Simulation summary

DFT (r2SCAN) run on SrPd4P2 (P4_2/mnm, No. 136) finished: superconducting gap = 0.072 meV, London penetration depth = 66 nm, coherence length = 880 nm, Sommerfeld coefficient with phonon enhancement = 10 mJ/(K² mol of formula units), states of both spins at Fermi level = 0.43 per eV per atom, plasma energy = 3.6 eV
DFT (r2SCAN) run on ordered Hf0.125Ti0.875N (Fm-3m, No. 225) finished: superconducting temperature at other mu star (0.10) = 16 K, superconducting temperature at other mu star (0.16) = 9.8 K
DFT (r2SCAN) run on ZnInON (Pmc21), at 300 K finished: lattice thermal conductivity = 28 W/(m K), isotopically pure lattice thermal conductivity = 28 W/(m K), lattice thermal conductivity in 100 nm grains = 13 W/(m K), lattice thermal diffusivity = 11 mm²/s, isochoric heat capacity = 2.42 MJ/(m³ K), heat capacity weighted anharmonic linewidth percent of frequency = 0.98
DFT (r2SCAN) run on PrBS3 (Pna21) finished: strongest infrared line = 813 cm-1, strongest infrared line's intensity = 550 km/mol, total infrared intensity = 2659 km/mol, highest polar longitudinal frequency = 891 cm-1
HSE06 + SOC run on MgCdS2 (R3m), electrons finished: Seebeck coefficient at 600 K (doping 1e+18 per cm³) = -391 μV/K, Seebeck coefficient at 600 K (doping 1e+19 per cm³) = -202 μV/K, Seebeck coefficient at 600 K (doping 1e+20 per cm³) = -65 μV/K
HSE06 + SOC run on LiBiO2 (Ibam, No. 72), positive charge carriers (holes) finished: Seebeck coefficient at 900 K (doping 1e+18 per cm³) = 712 μV/K, Seebeck coefficient at 900 K (doping 1e+19 per cm³) = 514 μV/K, Seebeck coefficient at 900 K (doping 1e+20 per cm³) = 316 μV/K, Seebeck coefficient at 900 K (doping 1e+21 per cm³) = 131 μV/K
DFT (r2SCAN) run on CaB6O10 (P21/c), at 600 K finished: lattice thermal conductivity within one 100 nm grain (a) = 1.3 W/(m K), lattice thermal conductivity within one 100 nm grain (b) = 2.0 W/(m K), lattice thermal conductivity within one 100 nm grain (c) = 1.6 W/(m K)
DFT (r2SCAN) run on TeOF2 (P2_1, No. 4) (remark: signs depend on the cell's orientation) finished: Pockels coefficient (r63) = -0.86 pm/V, Pockels coefficient (r61) = 0.67 pm/V
HSE06 + SOC run on Zn2In2S5 (R3m, No. 160) finished: undoped conductivity over relaxation time (a, 600 K) = 0.0012 ×10¹⁸ per Ω m s, undoped conductivity over relaxation time (a, 900 K) = 0.032 ×10¹⁸ per Ω m s, undoped conductivity over relaxation time (c, 600 K) = 0.00093 ×10¹⁸ per Ω m s, undoped conductivity over relaxation time (c, 900 K) = 0.022 ×10¹⁸ per Ω m s
HSE06 + SOC run on kesterite AgCuZnSnSe4 finished: undoped conductivity over relaxation time (600 K) = 0.0025 ×10¹⁸ per Ω m s, undoped conductivity over relaxation time (900 K) = 0.052 ×10¹⁸ per Ω m s
r2SCAN + SOC run on Sm2O2Se (P-3m1, No. 164), positive charge carriers (holes) finished: highest power factor over relaxation time (300 K) = 5.2 ×10¹⁰ W/(m K² s), highest power factor over relaxation time (600 K) = 14 ×10¹⁰ W/(m K² s), highest power factor over relaxation time (900 K) = 26 ×10¹⁰ W/(m K² s)
DFT (r2SCAN) run on BiCu3S3 (P212121) finished: largest longitudinal e = 0.21 C/m², largest longitudinal d = 6.2 pC/N, largest shear d = 17.6 pC/N, size of hydrostatic d = 0.0 pC/N, largest longitudinal g = 49.1 mV m/N, largest thickness coupling k2 = 0.5 %
DFT (r2SCAN) run on Cu2ZnGeSe2S2 (Pmn2_1, No. 31) finished: vibrational free energy (50 K) = 33 meV/atom, vibrational free energy (100 K) = 29 meV/atom, vibrational free energy (200 K) = 10 meV/atom, vibrational free energy (298 K) = -19 meV/atom, vibrational free energy (600 K) = -152 meV/atom, vibrational free energy (1000 K) = -387 meV/atom
r2SCAN + SOC run on magnesium pyrosulfate (P-1, No. 2), electron carriers finished: Seebeck coefficient at 600 K (doping 1e+18 per cm³) = -525 μV/K, Seebeck coefficient at 600 K (doping 1e+19 per cm³) = -328 μV/K, Seebeck coefficient at 600 K (doping 1e+20 per cm³) = -148 μV/K, Seebeck coefficient at 600 K (doping 1e+21 per cm³) = -35 μV/K
HSE06 + SOC run on CuInSeS (Cc, No. 9), electron carriers finished: highest power factor over relaxation time (300 K) = 1.3 ×10¹⁰ W/(m K² s), highest power factor over relaxation time (600 K) = 3.6 ×10¹⁰ W/(m K² s), highest power factor over relaxation time (900 K) = 6.6 ×10¹⁰ W/(m K² s)
DFT (r2SCAN) run on PrZr3F15 (R3m, No. 160) finished: isochoric specific heat at 298 K = 0.571 J/(g K)
r2SCAN + SOC run on Sb2SeS2 (C2/m, No. 12), positive charge carriers (holes) (remark: The undoped crystal's own electrons and holes change the coefficient by 10 μV/K or more up to 10¹⁸ per cm³ at 900 K, and the second set's often at heavier doping and lower temperature too. Those values hang on the gap, and on giving electrons and holes the same relaxation time. r2SCAN usually makes a gap too narrow. HSE06 gives these bands a gap of 1.36 eV) finished: Seebeck coefficient at 300 K (doping 1e+18 per cm³) = 508 μV/K, Seebeck coefficient at 300 K (doping 1e+19 per cm³) = 313 μV/K, Seebeck coefficient at 300 K (doping 1e+20 per cm³) = 145 μV/K, Seebeck coefficient at 300 K (doping 1e+21 per cm³) = 70 μV/K
DFT (r2SCAN) run on ZnMoTeO6 (P2_12_12, No. 18) (remark: signs depend on the cell's orientation) finished: second-harmonic coefficient (d14) = 6.36 pm/V
DFT (r2SCAN) run on ordered Mg0.75Zn0.25S (P-43m, No. 215) finished: highest phonon frequency = 423 cm-1, highest longitudinal phonon frequency at gamma = 423 cm-1, mean phonon frequency = 240 cm-1, Debye temperature of the mean phonon frequency = 461 K, widest phonon gap = 16 cm-1, zero point energy = 44.7 meV/atom
r2SCAN+U and HSE06 run on BaCo2F6 (P-31m, No. 162) finished: highest polar longitudinal frequency = 467 cm-1
DFT (r2SCAN) run on neodymium(III) formate (R3m, No. 160) finished: strongest infrared line = 1598 cm-1, strongest infrared line's intensity = 4089 km/mol, total infrared intensity = 7258 km/mol, highest polar longitudinal frequency = 3041 cm-1
r2SCAN+U run on Sr2FeUO6 (P2_1/c, No. 14) finished: rms displacement along one axis at 298 K (Sr) = 0.090 Å, rms displacement along one axis at 298 K (Fe) = 0.075 Å, rms displacement along one axis at 298 K (U) = 0.062 Å, rms displacement along one axis at 298 K (O) = 0.097 Å
r2SCAN+U run on Mg14ZnNiO16 (P4/mmm), at 600 K finished: median free path (heat carriers) = 69 nm, median speed (heat carriers) = 5.8 km/s, median lifetime (heat carriers) = 13 ps
HSE06 + SOC run on NASICON-type lithium indium phosphate (R-3, No. 148), electron carriers finished: Seebeck coefficient at 900 K (doping 1e+18 per cm³) = -563 μV/K, Seebeck coefficient at 900 K (doping 1e+19 per cm³) = -366 μV/K, Seebeck coefficient at 900 K (doping 1e+20 per cm³) = -179 μV/K
r2SCAN+U run on thallous cobaltinitrite (Fm-3, No. 202) finished: highest phonon frequency = 1441 cm-1, highest longitudinal phonon frequency at gamma = 1431 cm-1, mean phonon frequency = 483 cm-1, Debye temperature of the mean phonon frequency = 926 K, widest phonon gap = 494 cm-1, zero point energy = 89.8 meV/atom
r2SCAN+rVV10 run on CuAu-ordered Ga2SbAs (P-4m2), at 300 K finished: frequency below which heat is carried (50%) = 49 cm-1, frequency below which heat is carried (90%) = 103 cm-1
DFT (r2SCAN) run on Al4SiC4 (P63mc) finished: specific heat at 300 K = 0.786 J/(g K)
HSE06 + SOC run on ScSbSe3 (R3m, No. 160) finished: undoped carriers of each sign (600 K) = 3e+15 per cm³, undoped carriers of each sign (900 K) = 1.4e+17 per cm³
DFT (r2SCAN) run on ScIr2In (P4/mmm, No. 123) finished: highest phonon energy = 37 meV
r2SCAN + SOC run on rock-salt YN (Fm-3m), electrons (remark: The undoped crystal's own electrons and holes change the coefficient by 10 μV/K or more up to 10¹⁸ per cm³ at 600 K and up to 10¹⁹ at 900 K, and the second set's often at heavier doping and lower temperature too. Those values hang on the gap, and on giving electrons and holes the same relaxation time. r2SCAN usually makes a gap too narrow. HSE06 gives these bands a gap of 1.07 eV) finished: Seebeck coefficient at 900 K (doping 1e+18 per cm³) = -219 μV/K, Seebeck coefficient at 900 K (doping 1e+19 per cm³) = -345 μV/K, Seebeck coefficient at 900 K (doping 1e+20 per cm³) = -198 μV/K, Seebeck coefficient at 900 K (doping 1e+21 per cm³) = -66 μV/K
r2SCAN + SOC run on ZrCl (R-3m) (remark: The undoped crystal's own electrons and holes change the coefficient by 10 μV/K or more up to 10²⁰ per cm³ at 300 K, up to 10²⁰ at 600 K and up to 10²¹ at 900 K, and the second set's often at heavier doping and lower temperature too. Those values, of which some even have their sign reversed, hang on the overlap, and on giving electrons and holes the same relaxation time. r2SCAN can close a real gap. HSE06 gives these bands no gap) finished: undoped conductivity over relaxation time (300 K) = 23 ×10¹⁸ per Ω m s, undoped conductivity over relaxation time (600 K) = 26 ×10¹⁸ per Ω m s, undoped conductivity over relaxation time (900 K) = 30 ×10¹⁸ per Ω m s
DFT (r2SCAN) run on scandium(III) selenide (R-3, No. 148) finished: vibrational free energy (50 K) = 30 meV/atom, vibrational free energy (100 K) = 26 meV/atom, vibrational free energy (200 K) = 7 meV/atom, vibrational free energy (298 K) = -23 meV/atom, vibrational free energy (600 K) = -158 meV/atom, vibrational free energy (1000 K) = -397 meV/atom